Computed values

At the r2SCAN+rVV10 level, an O atom (in C8H19N2OW; bonded to H and W; accepting an H bond from O, donating an H bond to O) of the adsorbed product of the step O-W(NtBu)2(NMe2)* + H2O → O-W(NtBu)2(OH)* + HNMe2 (earlier: W(NtBu)2(NMe2)2 binds at O-H and loses NMe2 as HNMe2) on OH-terminated α-cristobalite SiO2(101) bearing 4.9 single Si–OH groups per square nanometer (areal coverage of 0.61 per square nanometer) (remark: the product may have lower forms) shows a bond distance R(O–H) of 0.97 angstrom, a bond distance R(O–W) of 1.92 angstrom, a r(H···A) as hydrogen-bond acceptor from O–H of 1.84 angstrom, a H-bond distance between its own H and the accepting O atom of 2.17 angstrom and a height relative to the topmost heavy atom of the surface before adsorption of 1.6 angstrom.